Relaxed structures from a DFT study of interstitial H in amorphous Sn-Zn oxide (Sn:Zn = 2:1)

They can include metastable forms and reference structures, such as a clean host or a free molecule. Learned potentials proposed many of the starting structures, and made any amorphous part.

A periodic cell (HO95Sn38Zn19, charge -1), relaxed in HSE06:
153
Lattice="12.4077 0 0 0 12.4077 0 0 0 12.4077" pbc="T T T"
Sn 11.643 3.054 0.001
O 6.752 8.551 0.195
O 1.558 10.179 0.213
O 12.344 4.92 0.337
O 2.981 1.251 0.461
O 9.226 8.969 0.492
O 8.198 1.552 0.636
Sn 2.115 8.286 0.726
O 6.358 11.089 0.736
O 5.257 6.057 0.908
O 2.446 6.314 0.921
Sn 10.766 12.095 0.905
Zn 11.064 8.736 1.132
O 0.627 12.354 1.108
Zn 5.288 7.963 1.242
O 10.194 3.629 1.342
Sn 6.632 0.568 1.44
O 3.825 9.137 1.401
O 5.309 2.087 1.45
Sn 7.681 9.776 1.54
Sn 10.7 5.554 1.685
O 7.954 6.409 1.652
O 0.626 2.781 1.763
Zn 1.449 4.8 1.819
O 8.945 11.379 1.9
O 10.539 1.171 2.222
Sn 1.893 1.301 2.214
O 2.786 11.634 2.225
O 11.329 10.515 2.304
Sn 8.899 2.424 2.38
O 7.331 3.634 2.538
Sn 6.379 5.296 2.454
O 10.521 7.415 2.472
Sn 0.908 10.823 2.525
O 1.47 8.845 2.577
Sn 4.441 10.489 2.707
O 12.291 5.451 2.808
O 6.002 9.171 2.807
O 5.586 12.029 3.04
O 7.609 1.044 3.163
O 8.599 9.101 3.201
Zn 4.933 2.676 3.289
Zn 11.747 2.095 3.517
O 9.605 5.217 3.527
Sn 8.728 7.093 3.468
O 3.033 2.017 3.621
O 0.639 0.528 3.686
O 4.938 4.579 3.663
O 2.196 4.896 3.699
Sn 9.675 10.727 3.793
O 6.794 6.621 3.884
O 9.706 2.545 4.337
O 3.66 7.196 4.505
Zn 5.499 7.981 4.466
Sn 2.172 8.613 4.548
O 3.768 9.882 4.452
O 0.881 10.374 4.47
Sn 0.507 5.435 4.641
O 10.647 12.244 4.657
Sn 6.655 0.207 4.793
O 5.231 1.549 4.909
O 0.608 7.456 4.897
O 8 11.136 4.864
O 12.006 3.549 4.968
Sn 3.574 5.207 5.111
Sn 9.958 4.335 5.326
O 9.255 7.39 5.337
Zn 11.173 7.928 5.287
O 10.577 9.763 5.316
Sn 0.306 11.975 5.549
Sn 3.364 1.524 5.602
O 11.289 5.819 5.935
O 2.319 12.273 5.913
Sn 9.733 1.084 5.958
O 3.731 3.417 6.008
O 7.733 1.401 6.056
O 8.232 4.952 6.12
O 6.415 8.125 6.205
O 5.679 11.321 6.153
O 1.592 5.036 6.267
Zn 7.199 9.938 6.259
Zn 3.606 10.734 6.372
O 11.795 1.112 6.457
O 2.375 9.162 6.498
Sn 0.831 3.154 6.812
Zn 7.526 3.269 6.892
O 9.7 2.859 7.006
O 4.138 5.893 6.978
Sn 8.206 6.991 6.996
O 12.356 10.77 7.226
Sn 10.329 10.054 7.331
O 9.386 11.961 7.304
O 8.566 9.084 7.39
O 11.547 8.309 7.483
O 3.994 1.191 7.595
Zn 5.307 7.401 7.617
Sn 0.987 9.037 7.844
Zn 4.338 3.142 7.885
Sn 11.725 6.182 7.932
Zn 5.377 12.204 7.862
H 11.662 1.109 7.973
O 11.862 4.108 8.091
O 1.201 6.957 8.123
O 6.147 3.537 8.185
O 9.731 6.359 8.154
O 6.84 6.43 8.348
O 3.729 10.956 8.445
O 2.651 3.996 8.6
Sn 2.942 6.038 8.603
O 3.759 7.897 8.679
O 11.386 1.333 8.914
Sn 10.19 2.975 9.012
O 6.728 12.026 9.136
Zn 3.013 0.281 9.151
O 8.623 4.272 9.229
O 10.197 10.586 9.283
Sn 8.745 12.029 9.255
Sn 6.594 4.819 9.649
O 8.836 1.54 9.723
O 1.525 9.444 9.704
O 11.557 6.301 9.915
Sn 3.711 9.452 9.947
O 4.662 5.556 10.049
O 5.682 9.511 10.124
Sn 9.624 5.824 10.236
O 3.585 1.958 10.273
O 1.529 12.245 10.402
Zn 12.331 0.807 10.48
Sn 2.301 3.522 10.499
O 9.061 7.819 10.481
O 2.071 5.607 10.571
O 10.551 3.785 10.806
Zn 9.569 9.65 10.941
O 0.7 2.629 11.049
Sn 6.186 11.178 11.004
O 8.231 11.184 11.043
O 6.243 3.325 11.086
O 7.665 5.702 11.111
Zn 7.722 2.067 11.223
Zn 0.251 9.783 11.164
O 3.959 11.127 11.243
Zn 0.287 6.284 11.422
O 3.362 7.973 11.481
O 5.997 0.705 11.697
O 11.077 1.148 11.937
Sn 4.719 2.283 11.937
Sn 3.797 5.95 11.852
O 11.116 10.656 11.936
O 3.469 3.92 12.133
Sn 8.228 7.27 12.235
Sn 2.373 11.914 12.17
O 10.011 6.216 12.32
O 0.205 8.038 12.364

A periodic cell (HO95Sn38Zn19, charge -1), relaxed in r2SCAN:
153
Lattice="12.4077 0 0 0 12.4077 0 0 0 12.4077" pbc="T T T"
Sn 11.662 3.132 0.044
O 6.675 8.579 0.009
O 9.99 6.31 0.123
O 1.424 10.093 0.168
O 2.917 1.191 0.399
O 12.273 5.025 0.423
O 8.283 1.439 0.563
O 9.167 8.971 0.574
O 6.189 11.016 0.628
Sn 2.009 8.221 0.74
O 5.154 6.006 0.896
O 2.366 6.225 0.903
Sn 10.685 12.132 0.873
Zn 5.195 7.905 1.026
Zn 10.98 8.579 1.147
O 0.572 12.313 1.115
Sn 6.677 0.461 1.308
O 5.269 1.903 1.312
O 3.751 9.106 1.283
O 10.267 3.594 1.475
Sn 7.535 9.725 1.514
O 0.61 2.875 1.703
O 7.786 6.726 1.743
O 8.758 11.41 1.812
Zn 1.358 4.826 1.926
Sn 10.702 5.579 1.854
O 7.414 3.796 1.961
Sn 1.778 1.359 2.117
O 2.805 11.547 2.133
Sn 8.825 2.454 2.332
O 11.24 10.571 2.321
O 10.406 0.995 2.444
Sn 6.374 5.35 2.375
O 1.398 8.845 2.598
Sn 0.852 10.858 2.632
O 5.928 8.972 2.666
Sn 4.422 10.369 2.652
O 10.505 7.544 2.753
O 12.288 5.534 3
O 5.814 11.725 2.988
O 7.322 1.282 3.061
Zn 4.845 2.525 3.081
O 8.392 9.262 3.332
O 2.921 2.095 3.499
O 4.98 4.418 3.477
O 9.442 5.269 3.522
O 0.693 0.403 3.632
Sn 8.607 7.197 3.576
Sn 9.67 10.781 3.65
Zn 11.579 1.833 3.844
O 2.119 4.778 3.883
O 6.712 6.529 4.019
O 3.673 7.144 4.204
O 9.309 2.538 4.382
O 3.889 9.735 4.445
Zn 5.459 8.014 4.498
Sn 2.175 8.55 4.545
O 0.872 10.331 4.557
Sn 6.563 0.214 4.658
O 5.043 1.423 4.679
O 8.489 11.899 4.778
O 11.749 3.5 4.898
Sn 0.481 5.248 4.901
Sn 3.769 5.199 4.869
O 0.659 7.349 5.016
Zn 11.201 7.996 5.013
O 10.595 9.953 5.212
O 11.13 0.448 5.304
Sn 9.895 4.311 5.286
O 9.243 7.576 5.396
Sn 3.215 1.559 5.504
O 2.655 12.053 5.633
Sn 0.61 12.094 5.663
Sn 9.313 1.053 5.931
O 3.702 3.457 5.892
O 11.189 5.861 5.915
O 8.253 5.086 6.126
O 5.804 11.317 6.122
O 7.309 1.352 6.253
O 1.213 1.656 6.291
O 6.322 8.152 6.311
Zn 3.796 10.653 6.398
O 2.424 9.112 6.48
O 4.053 6.021 6.688
O 1.349 4.812 6.775
Zn 6.929 9.97 6.807
O 9.547 2.77 6.996
Sn 8.149 7.08 7.014
Zn 7.698 3.65 7.245
Sn 10.322 10.155 7.259
O -0.001 10.949 7.255
O 4.199 1.242 7.416
O 11.485 8.467 7.369
O 9.335 12.006 7.354
Zn 6.016 0.539 7.513
O 8.517 9.202 7.455
Zn 4.52 3.222 7.608
Sn 0.711 2.986 7.774
Zn 5.243 7.312 7.752
Sn 0.965 9.168 7.783
Sn 11.575 6.312 7.893
O 1.024 7.095 8.04
O 11.496 4.234 8.125
Sn 2.655 5.971 8.169
O 9.628 6.494 8.229
O 6.217 3.433 8.338
O 6.802 6.343 8.329
O 3.477 10.783 8.387
O 3.599 7.728 8.636
O 11.627 1.619 8.702
O 3.452 4.258 8.796
Zn 3.517 0.17 8.915
O 6.716 11.902 8.949
Sn 10.131 2.934 9.042
O 8.586 4.253 9.17
O 10.239 10.582 9.277
Sn 8.716 11.943 9.294
O 1.373 9.446 9.711
O 8.876 1.456 9.779
Sn 6.538 4.824 9.797
O 11.534 6.387 9.924
Sn 3.547 9.309 9.902
O 5.55 9.423 9.908
O 3.442 1.679 10.176
Sn 2.22 3.444 10.191
Sn 9.654 5.788 10.293
O 5.013 5.947 10.347
Zn 12.156 0.926 10.415
O 1.961 5.544 10.418
H 2.002 0.748 10.477
O 9.061 7.806 10.523
O 1.435 12.35 10.566
O 10.481 3.831 10.863
Sn 6.075 11.048 10.885
Zn 9.569 9.614 10.951
O 8.125 11.043 11.008
O 0.693 2.612 11.143
O 6.201 3.258 11.122
Zn 7.684 2.035 11.212
O 7.801 5.581 11.209
Zn 0.103 9.696 11.165
O 3.889 11.04 11.17
Zn 0.32 6.225 11.389
O 3.172 7.92 11.446
O 6.007 0.627 11.51
Sn 4.628 2.161 11.818
Sn 3.679 5.862 11.758
O 3.408 3.803 11.868
O 11.019 10.688 11.907
O 11.005 1.212 11.97
Sn 8.181 7.273 12.244
Sn 2.401 11.75 12.31
O 0.081 7.977 12.397

A periodic cell (HO95Sn38Zn19, charge -1), relaxed in HSE06:
153
Lattice="12.4077 0 0 0 12.4077 0 0 0 12.4077" pbc="T T T"
Sn 11.656 3.125 0.045
O 6.699 8.569 0.028
O 9.976 6.258 0.092
O 1.456 10.094 0.152
O 2.921 1.181 0.426
O 12.259 5.014 0.429
O 8.249 1.439 0.567
O 9.17 8.964 0.557
O 6.25 11.032 0.615
Sn 2.023 8.235 0.743
O 5.138 6.007 0.912
O 2.361 6.243 0.893
Sn 10.72 12.115 0.894
Zn 5.217 7.909 1.033
Zn 10.989 8.597 1.129
O 0.583 12.293 1.142
Sn 6.634 0.485 1.294
O 5.257 1.94 1.304
O 3.762 9.092 1.306
O 10.253 3.585 1.463
Sn 7.558 9.731 1.501
O 0.613 2.867 1.687
O 7.792 6.691 1.722
Sn 10.697 5.563 1.837
O 8.815 11.38 1.819
Zn 1.344 4.836 1.927
O 7.407 3.777 2.023
Sn 1.766 1.359 2.121
O 2.806 11.528 2.139
Sn 8.824 2.434 2.323
O 10.412 1.006 2.427
Sn 6.372 5.341 2.366
O 11.265 10.575 2.352
O 1.419 8.867 2.603
O 10.479 7.497 2.664
O 5.946 9.007 2.673
Sn 4.414 10.358 2.671
Sn 0.867 10.867 2.664
O 7.328 1.252 3.04
O 12.268 5.511 3.004
O 5.764 11.753 2.963
Zn 4.826 2.539 3.093
O 8.414 9.233 3.304
O 2.908 2.08 3.505
O 4.97 4.44 3.481
O 9.454 5.26 3.519
Sn 8.627 7.175 3.547
O 0.696 0.408 3.644
Sn 9.669 10.751 3.647
Zn 11.562 1.828 3.858
O 2.105 4.795 3.896
O 6.731 6.526 3.984
O 3.666 7.147 4.228
O 9.313 2.529 4.374
O 3.864 9.735 4.449
Zn 5.473 7.987 4.482
Sn 6.56 0.209 4.63
Sn 2.169 8.548 4.551
O 0.879 10.346 4.576
O 5.035 1.41 4.676
O 8.494 11.894 4.749
O 11.735 3.512 4.901
Sn 3.754 5.198 4.868
Sn 0.464 5.253 4.899
O 0.654 7.349 5.004
Zn 11.2 8.003 5.149
O 10.581 9.966 5.226
O 11.134 0.463 5.331
Sn 9.893 4.306 5.27
O 9.237 7.564 5.372
Sn 3.215 1.563 5.507
Sn 0.605 12.108 5.675
O 2.64 12.071 5.659
Sn 9.301 1.046 5.918
O 3.704 3.456 5.881
O 11.189 5.858 5.929
O 8.281 5.095 6.125
O 5.816 11.306 6.086
O 7.306 1.322 6.217
O 1.217 1.663 6.31
O 6.338 8.126 6.299
Zn 3.772 10.656 6.404
O 2.4 9.106 6.485
O 4.031 6.014 6.681
Zn 6.945 9.944 6.742
O 1.331 4.822 6.774
O 9.531 2.748 6.998
Sn 8.169 7.08 7.01
Zn 7.724 3.686 7.273
Sn 10.319 10.173 7.265
O 12.403 10.946 7.251
O 9.316 12.004 7.343
O 4.198 1.251 7.416
O 11.479 8.476 7.356
O 8.532 9.196 7.422
Zn 6.009 0.517 7.475
Zn 4.508 3.234 7.614
Zn 5.249 7.283 7.739
Sn 0.715 2.991 7.784
Sn 0.949 9.164 7.781
Sn 11.574 6.275 7.905
O 1.004 7.093 8.049
O 11.489 4.214 8.111
Sn 2.641 5.984 8.155
O 9.638 6.5 8.23
O 6.209 3.492 8.323
O 6.823 6.347 8.323
O 3.495 10.789 8.399
O 3.603 7.722 8.638
O 11.638 1.629 8.715
O 3.421 4.278 8.787
Zn 3.501 0.188 8.915
Sn 10.136 2.924 9.038
O 6.702 11.941 8.961
O 8.604 4.25 9.177
O 10.214 10.6 9.266
Sn 8.696 11.954 9.278
O 1.383 9.453 9.689
O 8.885 1.45 9.777
Sn 6.534 4.838 9.797
O 11.531 6.335 9.924
Sn 3.555 9.312 9.897
O 5.546 9.444 9.931
O 3.43 1.704 10.19
Sn 2.214 3.466 10.195
Sn 9.654 5.773 10.305
Zn 12.177 0.945 10.429
O 1.965 5.55 10.434
O 5.008 5.934 10.359
H 2.022 0.772 10.521
O 9.082 7.791 10.531
O 1.459 12.374 10.6
O 10.478 3.804 10.86
Zn 9.549 9.624 10.944
Sn 6.07 11.07 10.883
O 8.11 11.05 10.975
O 0.693 2.64 11.148
O 6.197 3.251 11.096
Zn 7.687 2.041 11.209
O 7.792 5.593 11.189
Zn 0.128 9.703 11.171
O 3.893 11.039 11.184
Zn 0.317 6.228 11.401
O 3.183 7.934 11.449
O 5.968 0.632 11.527
Sn 4.621 2.185 11.813
Sn 3.67 5.875 11.757
O 3.411 3.818 11.86
O 11.028 10.672 11.93
O 11.03 1.196 11.998
Sn 8.197 7.266 12.243
Sn 2.422 11.748 12.328
O 0.106 7.985 12.397

A periodic cell (HO95Sn38Zn19, charge -1), relaxed in r2SCAN:
153
Lattice="12.4077 0 0 0 12.4077 0 0 0 12.4077" pbc="T T T"
O 0.149 7.968 0.049
O 6.827 8.674 0.038
O 2.935 1.179 0.332
O 12.311 4.944 0.322
O 1.546 10.073 0.282
Zn 5.127 8.078 0.446
O 9.3 9.028 0.519
O 8.245 1.533 0.609
O 6.308 11.096 0.702
O 5.247 6.079 0.757
Sn 2.118 8.181 0.828
O 2.427 6.207 0.988
Sn 10.781 12.175 0.964
O 0.611 12.304 1.089
Zn 11.076 8.636 1.238
Sn 6.589 0.586 1.338
O 5.242 2.068 1.332
O 10.275 3.554 1.371
O 0.741 2.801 1.576
O 3.856 8.906 1.587
Sn 7.664 9.782 1.56
Sn 10.71 5.517 1.726
O 7.845 6.682 1.683
Zn 1.452 4.717 1.849
O 8.918 11.438 1.866
Sn 1.909 1.282 2.117
O 7.302 3.815 2.205
O 2.838 11.558 2.179
O 11.331 10.543 2.317
Sn 8.826 2.514 2.36
Sn 6.295 5.458 2.398
O 10.456 1.069 2.477
O 10.502 7.401 2.568
O 1.414 8.784 2.637
Sn 0.955 10.809 2.58
Sn 4.476 10.417 2.708
O 12.356 5.549 2.785
O 6.14 9.299 2.855
O 5.539 12.048 3.034
O 7.381 1.258 3.077
Zn 4.931 2.705 3.133
O 8.649 9.228 3.286
O 3.058 2.037 3.49
O 9.501 5.216 3.496
Sn 8.689 7.163 3.518
O 0.729 0.364 3.58
O 4.938 4.571 3.676
Sn 9.773 10.837 3.722
Zn 11.681 1.809 3.847
O 2.126 4.761 3.857
O 6.754 6.655 3.966
O 9.242 2.518 4.429
O 3.664 7.112 4.526
Zn 5.472 8.088 4.472
O 3.932 9.694 4.481
O 0.897 10.311 4.532
Sn 2.184 8.544 4.591
Sn 6.546 0.304 4.688
Sn 0.386 5.324 4.678
O 11.715 3.525 4.752
O 8.444 11.877 4.808
O 5.195 1.735 4.859
O 0.592 7.383 4.965
Sn 3.6 5.164 5.132
O 11.109 0.325 5.217
Sn 9.866 4.278 5.29
Zn 11.205 8.03 5.29
O 10.628 9.961 5.292
O 9.275 7.516 5.373
Sn 3.296 1.492 5.481
Sn 0.652 12.041 5.614
O 2.705 12.002 5.609
Sn 9.34 1.019 5.932
O 1.187 1.668 5.925
O 11.166 5.794 5.919
O 5.848 11.341 6.125
O 3.292 3.38 6.191
O 8.2 4.982 6.156
O 6.41 8.168 6.283
O 7.345 1.38 6.373
O 1.259 5.037 6.475
O 2.437 9.117 6.511
Zn 3.798 10.643 6.488
Zn 7.065 9.977 6.705
O 9.652 2.729 7.003
Zn 7.477 3.384 7.002
O 4.063 5.825 7.022
Sn 8.228 7.029 7.019
Sn 1.194 3.216 7.236
Sn 10.423 10.172 7.336
O 0.083 10.935 7.285
O 9.329 11.968 7.349
O 11.573 8.437 7.421
O 4.075 1.15 7.454
O 8.62 9.19 7.463
Zn 5.85 0.455 7.586
Zn 5.26 7.329 7.598
Sn 11.79 6.096 7.864
Sn 1.053 9.082 7.876
Zn 4.217 3.018 8.104
O 11.847 3.975 8.135
O 9.773 6.384 8.148
O 1.186 7.004 8.117
O 6.036 3.525 8.224
O 6.838 6.428 8.346
O 3.396 10.862 8.447
O 1.352 1.758 8.625
H 12.319 1.367 8.73
O 2.529 4.011 8.73
Sn 2.906 6.046 8.734
O 3.75 7.888 8.677
Zn 2.759 0.265 8.899
O 11.345 1.172 8.972
Sn 10.205 2.876 9.007
O 6.705 11.957 9.005
O 8.628 4.225 9.195
O 10.343 10.725 9.332
Sn 8.699 12.016 9.275
Sn 6.566 4.834 9.667
O 8.804 1.521 9.751
O 1.458 9.326 9.814
O 11.59 6.242 9.873
Sn 3.644 9.439 9.94
O 4.658 5.557 10.032
O 5.642 9.502 10.027
O 3.591 1.843 10.132
Sn 9.655 5.802 10.204
Sn 1.826 2.893 10.447
Zn 11.774 12.33 10.442
O 9.176 7.855 10.48
O 1.31 12.215 10.457
O 2.059 5.86 10.59
O 10.597 3.743 10.786
Sn 6.122 11.166 10.943
Zn 9.619 9.679 10.952
O 8.19 11.114 11.005
O 6.239 3.35 11.085
O 7.71 5.745 11.071
Zn 7.721 2.124 11.24
Zn 0.216 9.618 11.278
O 3.936 11.027 11.298
Zn 0.319 6.255 11.384
O 6.019 0.714 11.589
O 3.507 7.967 11.598
Sn 4.648 2.275 11.81
Sn 3.678 5.741 11.834
O 11.162 10.863 11.807
O 11.107 1.17 11.958
O 3.328 3.781 12.051
Sn 2.286 11.825 12.111
Sn 8.283 7.314 12.219
Sn 11.737 3.053 12.359
O 9.985 6.183 12.367

A periodic cell (HO95Sn38Zn19, charge -1), relaxed in HSE06:
153
Lattice="12.4077 0 0 0 12.4077 0 0 0 12.4077" pbc="T T T"
O 0.171 7.989 0.038
O 6.836 8.648 0.061
O 12.298 4.942 0.333
O 1.576 10.083 0.274
O 2.94 1.163 0.378
Zn 5.125 8.07 0.448
O 9.293 9.025 0.516
O 8.225 1.531 0.617
O 6.349 11.108 0.68
O 5.229 6.069 0.767
Sn 2.131 8.2 0.825
O 2.416 6.227 0.965
Sn 10.804 12.159 0.991
O 0.614 12.283 1.119
Zn 11.078 8.63 1.219
Sn 6.576 0.589 1.333
O 5.247 2.076 1.325
O 10.268 3.547 1.381
Sn 7.656 9.782 1.549
O 0.747 2.796 1.556
O 3.861 8.925 1.581
Sn 10.702 5.502 1.721
O 7.855 6.644 1.669
Zn 1.435 4.738 1.851
O 8.943 11.407 1.869
Sn 1.888 1.278 2.128
O 7.314 3.805 2.23
O 2.833 11.55 2.216
O 11.341 10.54 2.34
Sn 8.824 2.493 2.359
Sn 6.3 5.439 2.379
O 10.45 1.064 2.477
O 10.484 7.38 2.529
O 1.436 8.803 2.64
Sn 0.96 10.814 2.609
Sn 4.464 10.414 2.729
O 12.326 5.52 2.805
O 6.135 9.316 2.852
O 5.551 12.031 3.015
O 7.382 1.242 3.066
Zn 4.902 2.7 3.133
O 8.633 9.198 3.264
O 3.031 2.036 3.495
O 9.505 5.215 3.494
Sn 8.688 7.14 3.498
O 0.722 0.369 3.598
O 4.931 4.577 3.658
Sn 9.748 10.791 3.706
Zn 11.655 1.803 3.874
O 2.118 4.8 3.869
O 6.754 6.645 3.927
O 9.253 2.515 4.427
O 3.66 7.123 4.537
Zn 5.481 8.075 4.461
O 3.913 9.697 4.49
O 0.904 10.323 4.548
Sn 2.177 8.546 4.599
Sn 6.554 0.297 4.67
Sn 0.38 5.325 4.691
O 5.176 1.693 4.833
O 11.706 3.535 4.766
O 8.467 11.886 4.781
O 0.59 7.382 4.954
Sn 3.609 5.178 5.111
O 11.134 0.374 5.284
Sn 9.868 4.282 5.274
O 9.266 7.502 5.349
Zn 11.197 8.025 5.32
O 10.615 9.972 5.285
Sn 3.289 1.502 5.481
O 2.688 12.023 5.636
Sn 0.647 12.052 5.627
Sn 9.336 1.018 5.931
O 1.205 1.684 5.945
O 11.166 5.795 5.928
O 3.314 3.402 6.148
O 5.868 11.343 6.1
O 8.228 4.986 6.156
O 7.345 1.374 6.336
O 6.415 8.144 6.276
O 1.228 5.015 6.491
O 2.41 9.113 6.519
Zn 3.769 10.646 6.492
Zn 7.064 9.955 6.673
O 9.625 2.713 7.025
Zn 7.518 3.383 7.017
O 4.039 5.822 7.015
Sn 8.244 7.028 7.009
Sn 1.185 3.21 7.257
Sn 10.413 10.183 7.329
O 0.071 10.929 7.272
O 9.31 11.964 7.34
O 4.083 1.194 7.445
O 11.557 8.454 7.415
O 8.63 9.176 7.427
Zn 5.845 0.449 7.559
Zn 5.27 7.299 7.604
Sn 11.785 6.056 7.869
Sn 1.023 9.072 7.868
Zn 4.241 3.097 8.001
O 11.832 3.954 8.13
O 9.781 6.396 8.148
O 1.16 6.996 8.117
O 6.062 3.557 8.22
O 6.863 6.418 8.334
O 3.44 10.884 8.454
O 1.352 1.766 8.639
H 12.311 1.367 8.749
O 2.539 4.016 8.721
Sn 2.893 6.055 8.729
O 3.753 7.885 8.681
Zn 2.793 0.289 8.913
O 11.349 1.174 8.996
Sn 10.207 2.868 9.022
O 6.701 11.982 9.006
O 8.656 4.232 9.225
O 10.304 10.719 9.313
Sn 8.69 12.019 9.262
Sn 6.565 4.846 9.674
O 8.813 1.511 9.754
O 1.471 9.339 9.78
O 11.584 6.194 9.87
Sn 3.652 9.45 9.926
O 4.663 5.568 10.031
O 5.639 9.521 10.042
O 3.569 1.815 10.182
Sn 9.649 5.815 10.199
Sn 1.835 2.893 10.446
O 9.193 7.846 10.498
O 1.316 12.203 10.488
Zn 11.792 12.374 10.493
O 2.066 5.87 10.579
O 10.623 3.704 10.796
Sn 6.118 11.188 10.931
Zn 9.598 9.692 10.95
O 8.173 11.121 10.979
O 6.238 3.347 11.069
O 7.704 5.767 11.055
Zn 7.72 2.119 11.241
Zn 0.25 9.649 11.273
O 3.938 11.033 11.29
Zn 0.32 6.255 11.388
O 6.002 0.718 11.595
O 3.507 7.974 11.596
Sn 4.652 2.288 11.811
Sn 3.675 5.752 11.824
O 11.163 10.87 11.814
O 11.125 1.167 12.01
O 3.35 3.795 12.04
Sn 2.31 11.831 12.123
Sn 8.296 7.308 12.225
Sn 11.731 3.053 12.378
O 9.974 6.153 12.358

A periodic cell (O95Sn38Zn19), relaxed in r2SCAN:
152
Lattice="12.4077 0 0 0 12.4077 0 0 0 12.4077" pbc="T T T"
Sn 11.514 3.035 0.09
O 10.263 6.236 0.1
O 6.85 8.551 0.056
O 1.509 10.137 0.179
O 2.806 1.313 0.357
O 8.26 1.521 0.608
O 9.302 8.957 0.64
O 6.362 11.096 0.571
Sn 2.068 8.256 0.73
O 5.27 6.089 0.863
O 2.355 6.245 0.874
Sn 10.795 12.127 0.875
Zn 5.283 8.029 0.981
O 0.589 12.323 1.137
Zn 11.121 8.598 1.223
Sn 6.616 0.548 1.322
O 5.188 1.968 1.372
O 3.777 9.085 1.379
O 10.194 3.68 1.452
Sn 7.644 9.805 1.496
O 0.574 2.839 1.699
Zn 1.496 4.707 1.793
O 8.063 6.522 1.762
O 8.912 11.439 1.839
Sn 10.405 5.643 1.992
O 7.357 3.779 2.1
Sn 1.822 1.35 2.172
O 2.833 11.624 2.177
O 10.479 1.115 2.342
Sn 8.81 2.449 2.397
Sn 6.346 5.366 2.447
O 11.321 10.571 2.362
O 12.268 5.483 2.591
O 1.425 8.845 2.588
O 6.006 9.089 2.625
Sn 0.934 10.857 2.624
Sn 4.431 10.413 2.676
O 10.499 7.571 2.86
O 5.76 11.821 2.982
O 7.318 1.274 3.085
Zn 4.829 2.623 3.175
O 8.425 9.32 3.353
O 2.918 2.115 3.587
O 4.938 4.511 3.625
O 0.71 0.406 3.668
O 2.112 4.834 3.72
O 9.372 5.292 3.683
Sn 8.556 7.296 3.654
Sn 9.739 10.797 3.688
Zn 11.604 1.816 3.823
O 6.658 6.684 3.944
O 9.277 2.512 4.429
O 3.933 9.69 4.448
O 3.631 7.105 4.458
Sn 0.372 5.28 4.593
Zn 5.392 8.099 4.554
Sn 2.163 8.546 4.565
O 0.903 10.318 4.555
Sn 6.564 0.222 4.696
O 11.685 3.535 4.729
O 5.084 1.481 4.759
O 8.503 11.937 4.751
O 0.598 7.337 4.859
Zn 11.186 8.018 4.992
Sn 3.573 5.155 5.07
O 11.16 0.441 5.312
O 10.623 9.946 5.259
Sn 9.859 4.271 5.405
O 9.241 7.583 5.453
Sn 3.266 1.521 5.597
O 2.668 12.034 5.633
Sn 0.626 12.045 5.686
O 11.186 5.835 5.865
Sn 9.331 1.003 5.972
O 3.671 3.41 6.053
O 8.177 5.029 6.21
O 5.833 11.331 6.169
O 7.311 1.388 6.331
O 1.341 4.832 6.331
O 6.382 8.227 6.305
O 1.275 1.632 6.462
O 2.457 9.118 6.483
Zn 3.811 10.675 6.495
O 4.085 5.903 6.948
O 9.556 2.751 7.002
Zn 7.47 3.408 7.041
Zn 7.012 10.055 6.998
Sn 8.173 7.078 7.069
Sn 10.365 10.091 7.32
O 0.065 10.906 7.287
O 9.257 11.874 7.291
O 11.602 8.413 7.387
Sn 0.897 3.281 7.517
O 8.572 9.134 7.544
Zn 5.939 0.487 7.629
O 4.112 1.185 7.575
Zn 5.27 7.391 7.632
Sn 11.695 6.287 7.819
Sn 1.065 9.111 7.846
Zn 4.29 3.148 7.94
O 11.551 4.137 8.028
O 1.194 6.979 8.014
O 9.737 6.502 8.184
O 6.078 3.548 8.304
O 6.818 6.49 8.435
O 3.489 10.864 8.45
O 2.584 4.035 8.567
Sn 2.928 6.097 8.603
O 3.745 7.929 8.68
O 6.906 11.877 8.915
O 10.804 1.008 8.96
Zn 3.097 0.251 9.143
Sn 10.045 2.885 9.06
O 8.604 4.346 9.133
O 10.357 10.583 9.285
Sn 9.015 12.192 9.309
O 0.735 2.472 9.45
O 8.461 1.688 9.676
Sn 6.594 4.872 9.732
O 1.467 9.328 9.772
O 11.625 6.218 9.865
O 4.683 5.599 10.037
Sn 3.68 9.472 9.976
O 5.682 9.542 10.022
Zn 12.286 0.726 10.082
O 3.48 2.025 10.217
Sn 9.686 5.814 10.184
O 1.48 12.223 10.384
O 2.112 5.695 10.479
Sn 2.042 3.531 10.555
O 9.254 7.819 10.575
Sn 6.272 11.233 10.819
O 10.417 3.749 10.88
Zn 9.625 9.688 10.927
O 8.336 11.246 11.013
Zn 0.194 9.808 11.133
O 6.182 3.456 11.207
O 7.834 5.68 11.181
O 3.949 11.167 11.217
Zn 7.635 2.183 11.303
Zn 0.315 6.225 11.42
O 6.002 0.762 11.546
O 3.401 7.966 11.513
Sn 3.777 5.922 11.827
O 11.243 1.171 11.885
Sn 4.628 2.297 11.86
O 0.582 4.226 11.885
O 11.098 10.669 11.944
O 3.387 3.919 12.114
Sn 2.321 11.884 12.152
Sn 8.373 7.275 12.293
O 0.163 7.945 12.401
